{"compound": "trigonal Ga2Au2ScCa", "space_group": "P-3m1", "system": "on the lattice of SrScAu2Ga2", "method": "DFT-r2SCAN", "mean distance to the nearest neighbour [Å]": 2.796, "mean distance from the Ca site to its 14 nearest neighbours [Å]": 3.452}
{"compound": "hexagonal BiTiS2", "space_group": "P-6m2", "system": "+1.8% shear strain between [11-20] and [0001]", "method": "DFT-r2SCAN", "mean distance to the nearest neighbour [Å]": 2.554, "shortest distance from Bi to its first shell of neighbours [Å]": 2.826, "longest distance from Bi to its first shell of neighbours [Å]": 2.826}
{"compound": "trigonal PtHfS4", "space_group": "P-3m1", "system": "+2% biaxial strain in the (0001) plane, other dimensions held", "method": "HSE06+D3", "mean distance to the nearest neighbour [Å]": 2.467, "shortest distance from Pt to its first shell of neighbours [Å]": 2.396, "longest distance from Pt to its first shell of neighbours [Å]": 2.396}
{"compound": "tetragonal Al2AgNaS4", "space_group": "I-4", "system": "+2% biaxial strain in the (001) plane, other dimensions held", "method": "DFT-HSE06", "mean distance to the nearest neighbour [Å]": 2.386, "shortest distance from Na to its first shell of neighbours [Å]": 2.768, "longest distance from Na to its first shell of neighbours [Å]": 2.768}
{"compound": "CaCd2Ag2", "space_group": "I4/mmm", "system": "on the lattice of CaAu2Ag2", "method": "DFT-r2SCAN", "mean distance to the nearest neighbour [Å]": 2.856, "mean distance from the Cd site to its 9 nearest neighbours [Å]": 2.949}
{"compound": "rhombohedral Sn2CdAs2", "space_group": "R-3m", "system": "+4.5% shear strain between [11-20] and [1-100]", "method": "DFT-r2SCAN", "mean distance to the nearest neighbour [Å]": 2.774, "shortest distance from Sn to its first shell of neighbours [Å]": 2.754, "longest distance from Sn to its first shell of neighbours [Å]": 2.766}
{"compound": "rhombohedral Al2Mg3O6", "space_group": "R3m", "system": "on the lattice of Mg3Ga2O6", "method": "DFT-r2SCAN", "mean distance to the nearest neighbour [Å]": 1.950, "mean distance from the Al site to its first shell of neighbours [Å]": 1.980}
{"compound": "rhombohedral Mo4Se3", "space_group": "R-3m", "system": "on the lattice of Bi4Se3", "method": "r2SCAN+rVV10", "mean distance to the nearest neighbour [Å]": 2.689, "mean distance from the Mo site to its first shell of neighbours [Å]": 2.715}
{"compound": "tetragonal MnRb2Cl4Br2", "space_group": "I4/mmm", "system": "on the lattice of K2MnCl4Br2", "method": "DFT-HSE06", "mean distance to the nearest neighbour [Å]": 2.597, "mean distance from the Rb site to its 12 nearest neighbours [Å]": 3.565}
{"compound": "triclinic SeS", "space_group": "P1", "system": "+3% biaxial strain in the (010) plane, other dimensions held", "method": "HSE06+D3", "mean distance to the nearest neighbour [Å]": 2.155, "shortest distance from S to its first shell of neighbours [Å]": 2.039, "longest distance from S to its first shell of neighbours [Å]": 2.221}
{"compound": "tetragonal ScCaSe2", "space_group": "P4/mmm", "system": "on the lattice of CaYSe2", "method": "DFT-r2SCAN", "mean distance to the nearest neighbour [Å]": 2.909, "mean distance from the Sc site to its 6 nearest neighbours [Å]": 2.911}
{"compound": "A15 V3Ge", "system": "+2.4% uniaxial strain along [110], other dimensions held", "method": "DFT-r2SCAN", "mean distance to the nearest neighbour [Å]": 2.444, "shortest distance from Ge to its first shell of neighbours [Å]": 2.660, "longest distance from Ge to its first shell of neighbours [Å]": 2.675}
{"compound": "monoclinic Sn4Cu3", "space_group": "C2/m", "system": "+3.38% shear strain between [100] and [010]", "method": "DFT-r2SCAN", "mean distance to the nearest neighbour [Å]": 2.659, "shortest distance from Cu to its first shell of neighbours [Å]": 2.648, "longest distance from Cu to its first shell of neighbours [Å]": 2.857}
{"compound": "tetragonal CdAg2SiSe4", "space_group": "I-42m", "system": "+1% uniaxial strain along [001], other dimensions held", "method": "DFT-HSE06", "mean distance to the nearest neighbour [Å]": 2.439, "shortest distance from Se to its first shell of neighbours [Å]": 2.295, "longest distance from Se to its first shell of neighbours [Å]": 2.696}
{"compound": "RbLiZnF6", "space_group": "P312", "system": "on the lattice of RbLiHgF6", "method": "DFT-r2SCAN", "remark": "doubtful: two programs disagree under PBEsol", "mean distance to the nearest neighbour [Å]": 2.029, "mean distance from the Zn site to its 6 nearest neighbours [Å]": 1.898}
{"compound": "trirutile Ta2ZnO6", "system": "+3% uniaxial strain along [001], other dimensions held", "method": "DFT-r2SCAN", "mean distance to the nearest neighbour [Å]": 2.006, "shortest distance from O to its first shell of neighbours [Å]": 1.987, "longest distance from O to its first shell of neighbours [Å]": 2.184}
{"compound": "rhombohedral LaRbS2", "space_group": "R3m", "system": "on the lattice of CsLaS2", "method": "DFT-r2SCAN", "mean distance to the nearest neighbour [Å]": 3.076, "mean distance from the Rb site to its 6 nearest neighbours [Å]": 3.540}
{"compound": "TaMoVCrC2", "space_group": "P4mm", "system": "+2% uniaxial strain along [110], other dimensions held", "method": "DFT-r2SCAN", "mean distance to the nearest neighbour [Å]": 2.021, "shortest distance from Ta to its first shell of neighbours [Å]": 2.148, "longest distance from Ta to its first shell of neighbours [Å]": 2.237}
{"compound": "AgV2Ga4", "space_group": "I4/mmm", "method": "DFT-r2SCAN", "remark": "doubtful: two programs disagree under PBEsol", "mean distance to the nearest neighbour [Å]": 2.619, "lattice constant c [Å]": 5.230}
{"compound": "rhombohedral CdSiN2", "space_group": "R-3m", "system": "on the lattice of CdCN2", "method": "DFT-r2SCAN", "mean distance to the nearest neighbour [Å]": 1.724, "mean distance from the Si site to its 2 nearest neighbours [Å]": 1.557}
{"compound": "monoclinic SnPbBa2Se3S", "space_group": "Pm", "system": "+2% uniaxial strain along [001], other dimensions held", "method": "DFT-PBEsol", "mean distance to the nearest neighbour [Å]": 2.972, "shortest distance from Se to its first shell of neighbours [Å]": 2.836}
{"compound": "hexagonal W2N", "space_group": "P63/mmc", "system": "+1.6% biaxial strain in the (0001) plane, other dimensions held", "method": "DFT-r2SCAN", "mean distance to the nearest neighbour [Å]": 2.200, "shortest distance from N to its first shell of neighbours [Å]": 2.200, "longest distance from N to its first shell of neighbours [Å]": 2.200}
{"compound": "rhombohedral In5PBi2Sb2", "space_group": "R3m", "system": "on the lattice of Ga5PBi2Sb2", "method": "DFT-r2SCAN", "mean distance to the nearest neighbour [Å]": 2.605, "mean distance from the In site to its first shell of neighbours [Å]": 2.634}
{"compound": "orthorhombic Ag3LaSi2", "space_group": "Cmmm", "system": "on the lattice of LaAg3Al2", "method": "DFT-r2SCAN", "mean distance to the nearest neighbour [Å]": 2.823, "mean distance from the Si site to its 8 nearest neighbours [Å]": 2.757}
{"compound": "In3Al2P4As", "space_group": "R3m", "system": "on the lattice of Ga3Al2P4As", "method": "DFT-r2SCAN", "mean distance to the nearest neighbour [Å]": 2.350, "mean distance from the In site to its 4 nearest neighbours [Å]": 2.424}
{"compound": "orthorhombic Au2NaKTe2", "space_group": "Amm2", "system": "on the lattice of KNaAu2Se2", "method": "DFT-r2SCAN", "mean distance to the nearest neighbour [Å]": 2.794, "mean distance from the Te site to its 2 nearest neighbours [Å]": 2.598}
{"compound": "orthorhombic Al3Ga5Sb4As4", "space_group": "Amm2", "system": "+3% uniaxial strain along [100], other dimensions held", "method": "DFT-r2SCAN", "mean distance to the nearest neighbour [Å]": 2.551, "shortest distance from Sb to its first shell of neighbours [Å]": 2.628, "longest distance from Sb to its first shell of neighbours [Å]": 2.665}
{"compound": "tetragonal WTiSi", "space_group": "P4/nmm", "system": "on the lattice of TiVSi", "method": "DFT-r2SCAN", "mean distance to the nearest neighbour [Å]": 2.507, "mean distance from the W site to its 8 nearest neighbours [Å]": 2.558}
{"compound": "monoclinic HfO2", "system": "+1.5% shear strain between [100] and [010]", "method": "DFT-r2SCAN", "mean distance to the nearest neighbour [Å]": 2.073, "shortest distance from O to its first shell of neighbours [Å]": 2.030, "longest distance from O to its first shell of neighbours [Å]": 2.263}
{"compound": "monoclinic MgBaSO", "space_group": "P21/m", "system": "on the lattice of BaMnSO", "method": "DFT-PBEsol", "mean distance to the nearest neighbour [Å]": 2.277, "mean distance from the Mg site to its 2 nearest neighbours [Å]": 1.932}
{"compound": "hexagonal PdAu3", "space_group": "P63/mmc", "system": "on the lattice of Au3Cu", "method": "DFT-r2SCAN", "mean distance to the nearest neighbour [Å]": 2.796, "mean distance from the Pd site to its 12 nearest neighbours [Å]": 2.834}
{"compound": "tetragonal TaZrScO6", "space_group": "P42nm", "system": "+2.4% biaxial strain in the (001) plane, other dimensions held", "method": "DFT-HSE06", "mean distance to the nearest neighbour [Å]": 2.030, "shortest distance from Zr to its first shell of neighbours [Å]": 2.096, "longest distance from Zr to its first shell of neighbours [Å]": 2.147}